Computed values

When CH3OH on N/Ti-terminated TiN(100) is calculated with r²SCAN+rVV10//rev-vdW-DF2 (remark: the same calculation in rev-vdW-DF2 missed its lab check), the adsorption energy E_ads (negative = bound) is -0.84 eV and the formation energy w.r.t. CH4(g) + H2O(g) + H2(g) is 0.44 eV.
When AlMe2Cl adsorbed on α-cristobalite SiO2(101) with 2.4 OSiMe3 and 2.4 OH per nm² (coverage 0.61 per nm², intact) is calculated with ωB97M-V//r²SCAN+rVV10 (remark: not checked against measurements; distant slab atoms move, so it may depend on the cell's size; one of several forms of this termination; counts from the monomer, though the vapour can be largely dimers), the adsorption energy (negative if bound) is -1.30 eV.